According to DFT-HSE06, a pair made of the O interstitial and a B dopant on a C site in 4H-SiC (4H polytype, charge +2, spin 1/2, on the quasi-cubic site of C, about Cs symmetry, nucleus: C with 4 Si at 1.84 to 1.90 Å, 2.81 Å from the atom with the most spin, mean of 2 alike) has a ¹³C Fermi contact term a of 9.89 MHz, a b(¹³C) (where A∥ = a + 2b) of 5.23 MHz, a site spin magnetisation (Voronoi-cell integration) of 0.046 electrons, a spin-up minus spin-down s occupation in the atom's PAW sphere of 0.002 electrons and a net p-electron spin within the atom's projector augmented-wave sphere of 0.027 electrons.